ScCu4P2 in P42/mnm, no. 136; PET-OMat-S (machine-learned potential); energy of formation -0.50 eV per atom
NbMnC in P-62m, no. 189; PET-OMat-S (machine-learned potential); energy of formation -0.28 eV per atom
HfCr3C2N2 in R-3m; GGA-PBEsol (remark: not the ground state); bulk modulus 204 GPa
CuCAsS in R3m, no. 160; r2SCANh; calculated band gap 1.03 eV